We ran rev-vdW-DF2 on the elementary step Mo(CO)₆* + * → Mo(CO)₅* + CO* on Mo(321) and found that its molybdenum-carbon distance in the activated complex (bond being broken) is 2.39 Å, its magnitude of the TS imaginary frequency with the slab atoms held fixed is 112 cm⁻¹, its q_Bader(ads) at the TS is -3.88 e and its ΔE_ZPE‡ for the forward reaction is -0.01 eV.